Simulation summary

At the r²SCAN+rVV10 level, the reaction Ru(dmbd)(CO)3 → C9H9O3Ru* + H* (by C-H scission; Ru(dmbd)(CO)3 = tricarbonyl(2,3-dimethylbutadiene)ruthenium) at a full inhibitor layer of ethanol (bound by EtOH → C2H5O* + ½ H2; 5.7 per nm²), less one molecule per cell, on bare Ru(0001) slab (1.57 nm² of surface per supercell) (remark: not checked against measurements; the inhibitors move aside, over an unknown barrier) shows a reaction energy (from the separated reactants to the adsorbed products) of 0.22 eV.

According to r²SCAN+rVV10, the reaction MoCl5 → MoCl4* + Cl* at a full inhibitor layer of acetic acid (bound by AcOH → C2H3O* + O* + ½ H2; 3.9 per nm²), less one molecule per cell, on bare Mo(110) slab (1.54 nm² of surface per supercell) (remark: not checked against measurements; the inhibitors move aside, over an unknown barrier) has a reaction energy (from the separated reactants to the adsorbed products) of -4.58 eV.

At the ωB97M-V//r²SCAN+rVV10 level, the reaction O-H* + Ge2H6 → O-GeH2(GeH3)* + H2 on SiO2 (amorphous, dried, strained exposed Si, 1.4 free OH/nm²) (1.45 nm² of surface per supercell) (remark: not checked against measurements; one patch of a glass that a learned potential made; the slab has a lower form) shows a reaction energy (from the separated reactants to the adsorbed products) of -0.58 eV, a reaction energy (from the separated reactants to the separated products) of -0.51 eV and a desorption energy of the gaseous product of 0.07 eV.

According to optB88-vdW//rev-vdW-DF2, the elementary step Al(CH3)2ClF* → Al(CH3)2F* + Cl* on the Al-terminated (110) surface of γ-TiAl (remark: this method puts whole depositions too far uphill) has a reaction energy (each species adsorbed separately) of 0.32 eV.

According to rev-vdW-DF2, Cp-to-CHCHCHCHCH conversion on W(110) (both species adsorbed) (remark: not checked against measurements) has a reaction energy (each species adsorbed separately) of -0.74 eV.

According to rev-vdW-DF2//r²SCAN+rVV10, the reaction [C5H7O2]* + Zr(NMe2)4 → NMe2* + [C5H7O2]Zr(NMe2)3* (Zr(NMe2)4 = tetrakis(dimethylamido)zirconium) at a full inhibitor layer of acetylacetone (enol) (bound by Hacac → C5H7O2* + ½ H2; 2.7 per nm²), less one molecule per cell, on bare Cu(111) slab (1.48 nm² of surface per supercell) (remark: not checked against measurements; a product has no bond to the surface, and might desorb) has a reaction energy (from the separated reactants to the adsorbed products) of -1.81 eV.

At the r²SCAN+rVV10//rev-vdW-DF2 level, the reaction BH2Cl* → BH2* + Cl* on Rh(211) (remark: not checked against measurements; the slab's lower magnetic state isn't used) shows a reaction energy (each species adsorbed separately) of -0.77 eV.

According to r²SCAN+rVV10//rev-vdW-DF2, AlHCl2(a) → AlCl2(a) + H(a) on the Al-terminated (110) face of Al3Ta (remark: this method puts whole depositions too far uphill) has a reaction energy (each species adsorbed separately) of 0.77 eV.

According to r²SCAN+rVV10, the etch step F(g) → F (on its neighbour Si), with the surface's Si-Si parted (the first reaction of F• near the Si-Si back bond of (*Si)2(*SiF)SiF) on silicon (100)-(2×1) with a single fluorine on each dimer atom (periodic surface cell, 1.18 nm² in area) (remark: not checked against measurements) has a reaction energy (from the separated reactants to the product) of -3.38 eV.

At the optB88-vdW//r²SCAN+rVV10 level, the reaction O-H* + HfCp(NMe2)3 → O-Hf(NMe2)3* + CpH (HfCp(NMe2)3 = (cyclopentadienyl)tris(dimethylamido)hafnium) on amorphous HfO2 with 6.7 OH per nm² (1.19 nm² cell) (remark: not checked against measurements; one patch of a glass that a learned potential made; other bonds change too) shows a reaction energy (from the separated reactants to the adsorbed products) of -1.11 eV, a reaction energy (from the separated reactants to the separated products) of -0.54 eV and a desorption energy of the gaseous product of 0.57 eV.

At the RPBE//rev-vdW-DF2 level, the splitting of adsorbed HCl into chlorine and hydrogen adatoms on the nickel-terminated (100) face of delta-phase Ni2Si (axes chosen so that b < a < c) (remark: not checked against measurements) shows a reaction energy (each species adsorbed separately) of -0.94 eV.

According to optB88-vdW//rev-vdW-DF2, the reaction CHNH2* → NH2* + CH* on Si-terminated C49-TiSi2(021) (axes a < c < b) (remark: not checked against measurements) has a reaction energy (each species adsorbed separately) of -1.62 eV.

According to rev-vdW-DF2, CH2CCH2* + O* → CH2CCH* + OH* on Ir(111) (remark: not checked against measurements) has a reaction energy (each species adsorbed separately) of 0.09 eV.

According to optB88-vdW//rev-vdW-DF2, cyclo[C(CCH3)CCHCHCH](ads) → cyclo[C(CCH2)CCHCHCH](ads) + H(ads) over Si-terminated NiSi2 (111) (remark: not checked against measurements) has a reaction energy (each species adsorbed separately) of 0.46 eV.

At the r²SCAN+rVV10//rev-vdW-DF2 level, the reaction CNH* → NH* + C* on Al/Ir-terminated IrAl(110) (remark: not checked against measurements) shows a reaction energy (each species adsorbed separately) of 0.78 eV.

According to r²SCAN+rVV10, the reaction MoO2Cl2 → MoO2Cl2* (between the inhibitors) at a full inhibitor layer of acetylacetone (enol) (bound by Hacac → C5H7O2* + ½ H2; 3.4 per nm²), less one molecule per cell, on bare TiN(100) (1.78 nm² cell) (remark: not checked against measurements) has a reaction energy (from the separated reactants to the adsorbed products) of -4.34 eV.